DFT results

When the etch step (*Ge)(*GeH)2Ge(CH3) + HCl(g) → (*Ge)(*GeH)GeCl(CH3) + *GeH2 (HCl breaking the Ge-Ge chain bond) on H-terminated Ge(110) (one H per surface Ge atom) (in-plane cell area of 1.36 nm²) is calculated with RPBE//r2SCAN+rVV10 (remark: r2SCAN+rVV10 missed its lab check on barriers; a lower path may exist), the reaction barrier measured from the adsorbed initial state is 1.96 eV, the energy of the transition state with respect to the infinitely separated reactants is 2.03 eV, the activation energy of the reverse reaction is 0.37 eV and the overall barrier height (largest energy of any state relative to any preceding state) is 2.03 eV. We ran r2SCAN+rVV10 on the reaction O-Al(OMe)2* + H2O → O-Al(OH)(OMe)* + MeOH (co-reactant's ligand exchange; following O-H* + Al(OMe)3 → O-Al(OMe)2* + MeOH; the grafted Al is bonded to one O and two OH of the surface) on hydroxylated α-Al2O3 (0001) with a bridging OH density of 15.3 nm⁻² (simulation cell of area 1.37 nm²) (remark: this method missed its lab check on barriers) and found that its ΔE‡ relative to the adsorbed reactants is 0.39 eV, its barrier height measured from the separated reactants is -0.37 eV, its reverse barrier height measured from the adsorbed product state is 0.07 eV and its overall barrier height including desorption, max(E_j − E_i) over all states i and later states j is 0.84 eV. We ran rev-vdW-DF2//r2SCAN+rVV10 on the ligand transfer F* + BCl3 → Cl* + BFCl2, which hands Cl to a top Cd atom (originally bonded to 7 F) on CdF2(111) (cell area 1.50 nm²) (remark: r2SCAN+rVV10 missed its lab check on barriers; a barrierless path may exist; the saddle may be that of another motion) and found that its reaction barrier with respect to the adsorbed reactant is 0.08 eV, its E_TS − E_separated reactants is -1.15 eV and its activation energy of the reverse reaction, measured from the adsorbed products is 0.34 eV. We ran RPBE//r2SCAN+rVV10 on the reaction PH3(g) + Cl* → PH2* + HCl(g) (exchange with a surface group; the molecule's H atom bonds to the surface group's Cl atom, and the rest of the molecule stays on the surface) at a surface Ga atom on otherwise bare GaAs(110) (neighbouring As site occupied by H, cell area 1.35 nm²) (remark: not checked against measurements; a lower path may exist; the barrier may be largely the molecule's release from another site) and found that its activation energy with respect to the adsorbed reactant is 1.37 eV, its E_TS − E(separated reactants) is 1.04 eV, its reverse reaction barrier relative to the adsorbed product state is 0.07 eV and its energetic span δE, max(E_j − E_i) with state j after state i, desorption included is 1.37 eV. When the reaction F* + H* → HF(g) (recombinative desorption) at facing atoms of two dimer rows (Si-F and Ge-H) on otherwise H-covered Si(001)-2×1 (2.36 nm² cell) is calculated with RPBE//r2SCAN+rVV10 (remark: r2SCAN+rVV10 missed its lab check on barriers; a state with two lone dangling bonds may have a lower, spin-polarized form), the E_a is 2.71 eV, the reverse barrier height measured from the adsorbed product state is 0.16 eV and the overall barrier height including desorption, max(E_j − E_i) over all states i and later states j is 2.71 eV. We ran PBE0-D3(BJ) on r2SCAN+rVV10 geometries on the reaction In-O + H2S → In-SH + H-O of one molecule with one In-O bond in amorphous phase of In2O3 (for one 2.1 Å In–O linkage taken as typical, its attacked In having 5 bonds to O and its outgoing O bridging 4 In at 99°, 106° and 126° to the linkage) (remark: barely checked against measurements; a learned potential made the glass; other bonds change too; probably about 0.2 eV too low, to judge by coupled cluster on molecules; the search is unsure in glasses with a metal) and found that its barrier to reaction from the molecule's energetically most favourable state beside the bond is 0.18 eV. When the reaction BCl3 → BCl2* + Cl* (dissociative adsorption) on adsorbate-free TiN(100) (surface supercell of 1.16 nm²) is calculated with RPBE//r2SCAN+rVV10 (remark: r2SCAN+rVV10 missed its lab check on barriers; its electronic state is in doubt), the activation energy with respect to the adsorbed reactant is 0.15 eV, the E_TS − E(separated reactants) is -0.74 eV, the reverse reaction barrier is -0.04 eV and the energetic span δE, max(E_j − E_i) with state j after state i is 0.19 eV. We ran rev-vdW-DF2 on r2SCAN+rVV10 geometries on the reaction B-O + H2 → B-H + H-O of one molecule with one B-O bond in borosilicate glass with four B to 15 Si (modelled as Si30B8O72) (at the bond with the lowest transition state found) (remark: barely checked against measurements; the glass is a bond-switching model; probably about 0.2 eV too low, to judge by coupled cluster on molecules) and found that its barrier to reaction from the molecule's energetically most favourable state beside the bond is 1.80 eV. When the etch step (*O)2SiF2 + HF(g) → (*O)SiF3 + *OH (HF breaking the Si-O back bond, with a neighbouring group of the surface as the proton's relay; once the site has reacted with 1 HF) on amorphous SiO2 with 1.4 free OH per nm² (at the Si that starts bonded to F at 1.58, F at 1.58, O at 1.59 and O at 1.60 Å, whose 1.60 Å bond breaks, 1.45 nm² cell) is calculated with r2SCAN+rVV10 (remark: this method missed its lab check on barriers; in some methods the barrier is that of a needless saddle; one patch of a glass that a learned potential made; one site of one small amorphous model; other bonds change too; the surface is metastable, as it has a lower form), the reaction barrier measured from the adsorbed initial state is 1.41 eV and the overall barrier height (largest energy of any state relative to any preceding state) is 1.41 eV. We ran rev-vdW-DF2//r2SCAN+rVV10 on the etch step (*N)3Si(NH2) + HF(g) → (*N)2SiF(NH2) + *NH (HF breaking the Si-N back bond) on amorphous Si3N4 surface terminated with 4.3 NH2 and 4.3 NH per nm² (initial d(Si-N) = 1.73, 1.73, 1.79, 1.79 Å at the reacting Si, 1.79 Å bond broken, cell area 1.16 nm²) (remark: r2SCAN+rVV10 missed its lab check on barriers; a higher saddle may lie on the way; its edge-sharing tetrahedra may be unusually reactive; one patch of a glass that a learned potential made; one site of one small amorphous model; the surface is metastable, as it has a lower form) and found that its reaction barrier measured from the adsorbed initial state is 0.86 eV and its energy of the transition state with respect to the infinitely separated reactants is -0.11 eV. When the reaction CH3* + H* → CH2* + H2(g) (elimination from an adsorbed fragment; the group's H leaves with the other site's H) at two neighbouring atoms of a step's edge (C-CH3 and C-H) on otherwise H-covered 4H-SiC(0001) with bilayer steps (2.62 nm² cell) is calculated with r2SCAN+rVV10 (remark: not checked against measurements; a lower path may exist; the saddle may be that of another motion), the activation energy E_a is 4.12 eV and the reverse reaction barrier relative to the adsorbed product state is 0.28 eV. We ran RPBE//r2SCAN+rVV10 on the reaction O-H* + SiH(NMe2)3 → O-SiH(NMe2)2* + HNMe2 (first ligand exchange) on hydroxylated monoclinic HfO2(-111), with 2.3 terminal OH and 2.3 bridging OH per nm² (simulation cell of area 1.31 nm²) (remark: r2SCAN+rVV10 missed its lab check on barriers; a higher saddle may lie on the way) and found that its activation energy, taken as the largest minimum-to-saddle rise is 1.17 eV and its barrier height measured from the separated reactants is 1.98 eV. When the reaction Al-N + H2 → Al-H + H-N of one molecule with one Al-N bond in amorphous Al3O3N (at the bond with the lowest transition state found) is calculated with rev-vdW-DF2 on r2SCAN+rVV10 geometries (remark: barely checked against measurements; a learned potential made the glass; probably about 0.2 eV too low, to judge by coupled cluster on molecules; the search is unsure in glasses with a metal), the barrier to reaction from the molecule's energetically most favourable state beside the bond is 0.58 eV. We ran RPBE//r2SCAN+rVV10 on the reaction O-Zr(NMe2)3* + H2O → O-Zr(NMe2)2(OH)* + HNMe2 (co-reactant's ligand exchange; following O-H* + Zr(NMe2)4 → O-Zr(NMe2)3* + HNMe2; the grafted Zr is bonded to one O and two OH of the surface) on hydroxylated (0001) surface of hexagonal La2O3 with 10.0 OH groups per nm² (surface supercell of 1.20 nm²) (remark: r2SCAN+rVV10 missed its lab check on barriers; a higher saddle may lie on the way; the saddle covers only a later part of the step) and found that its E_a (relative to the path's starting point) is 0.84 eV, its E_TS − E(separated reactants) is -0.08 eV and its energetic span δE, max(E_j − E_i) with state j after state i, desorption included is 0.86 eV. When the reaction SiH3(NiPr2) → SiH3* + NiPr2* (dissociative adsorption) on adsorbate-free AlN(10-10) (surface supercell of 0.93 nm²) is calculated with rev-vdW-DF2//r2SCAN+rVV10 (remark: r2SCAN+rVV10 missed its lab check on barriers; a barrierless path may exist; a lower path may exist), the activation energy with respect to the adsorbed reactant is 0.47 eV, the E_TS − E(separated reactants) is -0.96 eV, the reverse reaction barrier is 1.04 eV and the energetic span δE, max(E_j − E_i) with state j after state i is 0.47 eV. We ran r2SCAN on r2SCAN+rVV10 geometries on the reaction Ta-N + NH3 → Ta-NH2 + H-N of one molecule with one Ta-N bond in amorphous phase of Ta3N5 (bond with min. E_TS among those tested) (remark: barely checked against measurements; a learned potential made the glass; probably about 0.2 eV too low, to judge by coupled cluster on molecules; the search is unsure in glasses with a metal; the molecule may have easier ways to react; the attacked bond doesn't fully break; includes the molecule's move from another atom, where it may react more easily) and found that its barrier to reaction from the molecule's energetically most favourable state beside the bond is 0.52 eV. We ran rev-vdW-DF2//r2SCAN+rVV10 on the reaction N2H4 → NHNH2* + H* (dissociative adsorption) on bare Ni(111) (0.83 nm² cell) (remark: r2SCAN+rVV10 missed its lab check on barriers) and found that its activation energy with respect to the adsorbed reactant is 0.95 eV, its E_TS − E(separated reactants) is -0.30 eV and its reverse reaction barrier is 1.37 eV. When the reaction S-H* + SiH3(NiPr2) → S-SiH3* + HNiPr2 (first ligand exchange) on zinc-blende ZnS(110), one H2S per top Zn site, one third split into SH and H (surface supercell of 1.22 nm²) is calculated with rev-vdW-DF2//r2SCAN+rVV10 (remark: r2SCAN+rVV10 missed its lab check on barriers; a barrierless path may exist; a lower path may exist; the reference surface relaxed to a lower form), the activation energy with respect to the adsorbed reactant is 0.40 eV, the E_TS − E(separated reactants) is -0.03 eV and the reverse reaction barrier relative to the adsorbed product state is 0.54 eV. We ran r2SCAN+rVV10 on the reaction N2H4 → NH2* + NH2* (dissociative adsorption) on bare Al(111) (1.10 nm² cell) (remark: this method missed its lab check on barriers; a structure isn't fully relaxed) and found that its activation energy with respect to the adsorbed reactant is 0.51 eV, its E_TS − E(separated reactants) is -0.41 eV and its reverse reaction barrier is 2.00 eV. When the reaction Ge-Ge + H2 → Ge-H + H-Ge of one molecule with one Ge-Ge bond in amorphous GeSe (at the bond with the lowest transition state found) is calculated with r2SCAN on r2SCAN+rVV10 geometries (remark: barely checked against measurements; a learned potential made the glass; probably about 0.2 eV too low, to judge by coupled cluster on molecules), the barrier to reaction from the molecule's energetically most favourable state beside the bond is 0.41 eV. We ran r2SCAN+rVV10 on the reaction Si-O + HCl → Si-Cl + H-O of one molecule with one Si-O bond in amorphous phase of HfSiO4 (bond with min. E_TS among those tested) (remark: barely checked against measurements; a learned potential made the glass; probably about 0.2 eV too low, to judge by coupled cluster on molecules; the search is unsure in glasses with a metal; the molecule may have easier ways to react; the attacked bond doesn't fully break; includes the molecule's move from another atom, where it may react more easily) and found that its barrier to reaction from the molecule's energetically most favourable state beside the bond is 0.90 eV. When the reaction TiCl4 → TiCl3* + Cl* (dissociative adsorption) on bare Co(0001) (0.84 nm² cell) is calculated with RPBE//r2SCAN+rVV10 (remark: r2SCAN+rVV10 missed its lab check on barriers), the activation energy with respect to the adsorbed reactant is 0.24 eV, the E_TS − E(separated reactants) is -0.14 eV and the reverse reaction barrier is 0.30 eV. We ran ωB97M-V//r2SCAN+rVV10 on the reaction Ga(CH3)3(g) → Ga(CH3)2* + CH3* (dissociative adsorption; Ga(CH3)2 goes to the N atom and CH3 to the In atom) at two bonded surface atoms (bare In and bare N) on clean InN(11-20) (1.40 nm² cell) (remark: r2SCAN+rVV10 missed its lab check on barriers; a barrierless path may exist) and found that its activation energy with respect to the adsorbed reactant is 0.14 eV, its E_TS − E(separated reactants) is -1.90 eV and its reverse reaction barrier is 0.42 eV. We ran rev-vdW-DF2//r2SCAN+rVV10 on the reaction GeH4(g) → GeH3* + H* (dissociative adsorption; GeH3 goes to the Ga atom and H to the P atom) at two bonded surface atoms (bare Ga and bare P) on pristine GaP(110) (simulation cell of area 1.25 nm²) (remark: r2SCAN+rVV10 missed its lab check on barriers) and found that its ΔE‡ relative to the adsorbed reactants is 1.17 eV, its barrier height measured from the separated reactants is 0.82 eV, its reverse barrier height is 0.95 eV and its overall barrier height, max(E_j − E_i) over all states i and later states j is 1.17 eV. When the ligand transfer F* + HI → I* + HF, which hands I to a top Ga atom (originally bonded to 5 F) on fivefold site on the (01-12) surface of GaF3 (cell area 2.01 nm²) is calculated with RPBE//r2SCAN+rVV10 (remark: r2SCAN+rVV10 missed its lab check on barriers; a barrierless path may exist; a lower path may exist; the saddle may be that of another motion), the reaction barrier with respect to the adsorbed reactant is 0.69 eV, the E_TS − E_separated reactants is 0.52 eV and the activation energy of the reverse reaction, measured from the adsorbed products is 0.01 eV. We ran HSE06-D3(BJ)//r2SCAN+rVV10 on the reaction SiH3(g) + H* → SiH4(g) (abstraction by a radical) at a surface C atom on H-covered diamond(001)-2×1 (1.01 nm² cell) (remark: r2SCAN+rVV10 missed its lab check on barriers) and found that its activation energy with respect to the adsorbed reactant is 0.77 eV, its E_TS − E(separated reactants) is 0.55 eV, its reverse reaction barrier relative to the adsorbed product state is 0.17 eV and its energetic span δE, max(E_j − E_i) with state j after state i, desorption included is 0.88 eV. We ran HSE06-D3(BJ)//r2SCAN+rVV10 on the reaction TiCl4 → TiCl3* + Cl* (dissociative adsorption) on bare monoclinic ZrO2(-111) (simulation cell of area 1.33 nm²) (remark: r2SCAN+rVV10 missed its lab check on barriers) and found that its ΔE‡ relative to the adsorbed reactants is 0.28 eV, its barrier height measured from the separated reactants is -3.11 eV and its reverse barrier height is 0.27 eV. We ran HSE06-D3(BJ)//r2SCAN+rVV10 with a ωB97M-V cluster correction on the reaction Si-H* + Al(OMe)3 → Si-Al(OMe)2* + MeOH (ligand exchange on a hydrogen-ended surface) on 2×1-reconstructed Si(100) surface with each dimer atom capped by a single hydrogen atom (simulation cell of area 1.18 nm²) (remark: not checked against measurements) and found that its ΔE‡ relative to the adsorbed reactants is 1.13 eV, its barrier height measured from the separated reactants is 0.50 eV, its reverse barrier height measured from the adsorbed product state is 1.07 eV and its overall barrier height including desorption, max(E_j − E_i) over all states i and later states j is 1.25 eV. We ran r2SCAN+rVV10 on the ligand transfer F* + NbCl5 → Cl* + NbFCl4, which hands Cl to the added Zr atom (originally bonded to 6 F) on β-ZrF4(100) with one added ZrF4 unit (cell area 1.54 nm²) (remark: this method missed its lab check on barriers; a higher saddle may lie on the way; a lower path may exist) and found that its reaction barrier with respect to the adsorbed reactant is 0.44 eV, its E_TS − E_separated reactants is -0.72 eV, its activation energy of the reverse reaction, measured from the adsorbed products is 0.47 eV and its highest overall barrier between any state and a later state, with the desorption step counted is 1.22 eV. When the etch step CHF3(g) → CF2 (near the surface, with no covalent bond to it) + F (on 1 Ti) + H (on 1 O), with the surface's Ti-O parted (CHF3 breaking its C-F bond) on clean anatase TiO2(001) (cell area 1.28 nm²) is calculated with r2SCAN+rVV10 (remark: not checked against measurements; a higher saddle may lie on the way; other bonds change too; the saddle covers only a later part of the step; the surface is metastable, as it has a lower form), the reaction barrier with respect to the adsorbed reactant is 0.66 eV, the E_TS − E_separated reactants is 0.07 eV and the highest overall barrier between any state and a later state on the energy profile is 0.66 eV. We ran HSE06-D3(BJ)//r2SCAN+rVV10 on the reaction Ti(NMe2)4 → Ti(NMe2)3* + NMe2* (dissociative adsorption) on bare InAs(110) (1.57 nm² cell) (remark: r2SCAN+rVV10 missed its lab check on barriers; a higher saddle may lie on the way; the saddle covers only a later part of the step) and found that its activation energy with respect to the adsorbed reactant is 0.45 eV, its E_TS − E(separated reactants) is -1.06 eV and its energetic span δE, max(E_j − E_i) with state j after state i is 0.45 eV. When the ligand transfer F* + SnCl2 → Cl* + SnFCl, which hands Cl to a top Li atom (originally bonded to 5 F) on LiF(100) (1.18 nm² cell) is calculated with RPBE//r2SCAN+rVV10 (remark: r2SCAN+rVV10 missed its lab check on barriers; no saddle was found; the product has a lower form), the reaction barrier with respect to the adsorbed reactant is 1.96 eV.